Simulation summary

| Crystal | Symmetry | Theory | Volume per atom [Å^3/atom] |
|---|---|---|---|
| rhombohedral ordered Ga₀.₅Al₁.₅O₃ | #146 | vdW-DF | 9.3 |